Simulation summary

GGA-PBEsol predicts that PdFe2B2 (P4/mbm) has a bulk modulus B_0 of 243 GPa.
GGA-PBEsol predicts that PbMgKCs (P21/m) has a bulk modulus B_0 of 11 GPa.
r²SCAN predicts that CoRuW2 (P4/mmm) has a bulk modulus B_0 of 313 GPa.
MACE-MPA-0 (machine-learned potential) predicts that Al4Pt2CoTa (P4/mmm) has a bulk modulus B_0 of 185 GPa.